{"compound": "gas-phase dissociative electron attachment e⁻ + Cu(thd)2 → Cu(thd) + thd⁻", "system": "thd: 2,2,6,6-tetramethyl-3,5-heptanedionato", "method": "PBE0-D3(BJ)//ωB97X-D3(BJ)", "remark": "not checked against measurements", "reaction threshold energy from thermochemistry at 0 K [eV]": 0.60}
{"compound": "tetragonal (P42/nmc) HfO2 with La on 12.5% of the cation sites and compensating vacancies on 3.12% of the O sites", "system": "clamped to the polar phase's (001) plane at +2% biaxial strain, in its own lowest orientation, one quasi-random Hf28La4O62 cell", "method": "PBEsol", "remark": "the same calculation in r2SCAN+rVV10 missed its lab check; the tetragonal cell is distorted, and is tetragonal only on average", "one third of the trace of the static dielectric tensor at fixed strain": 33.1, "static εzz at fixed strain, z along the film normal and the fourfold axis normal to z": 40.7, "lowest eigenvalue of the clamped static dielectric tensor": 23.4, "median principal value of the static relative permittivity tensor, constant strain": 30.1, "maximum principal value of the clamped static dielectric tensor (constant strain)": 45.8}
{"compound": "a-InGaZnO4 surface at a coverage of 6.9 OH/nm²", "system": "band of the O-H stretch of OH bonded to Ga and In (one mode per cell) at the reacting site before the step O-H* + ZnEt2 → O-ZnEt* + C2H6, 1.2 nm² cell", "method": "PBEsol", "remark": "not checked against measurements; one small patch, and a learned potential made the glass", "IR intensity per cell with the field normal to the surface [km/mol]": 29}
{"compound": "clean (001) surface of monoclinic ZrO2", "system": "ordered monolayer of the carboxylic acid C13H26O2 (R-COOH → RCOO* + H*, R = dodecyl, H* on a surface anion), 3.73 molecules per nm², 1 per cell", "method": "rev-vdW-DF2", "remark": "this kind of calculation missed its lab check; such tilts were far too large; includes a rearrangement of the surface", "off-normal tilt of the molecular chains [°]": 50}